## rhombohedral ordered Hg0.2Cd0.8Se (space group No. 160)
r2SCAN+rVV10 results
density: 6.09 g/cm³
energy above competing phases: 7 meV/atom
cohesive energy: 2.58 eV/atom

## rhombohedral HgAsP (space group No. 160)
r2SCAN+rVV10 results
density: 6.85 g/cm³
energy above competing phases: 63 meV/atom
cohesive energy: 2.39 eV/atom

## orthorhombic MoWB (space group No. 69)
r2SCAN meta-GGA results
density: 13.18 g/cm³
cohesive energy: 6.89 eV/atom
states at Fermi level: 0.60 per eV per atom

## trigonal Be2MgP2 (space group No. 164)
r2SCAN+rVV10 results
density: 2.44 g/cm³
energy above competing phases: -89 meV/atom
cohesive energy: 3.92 eV/atom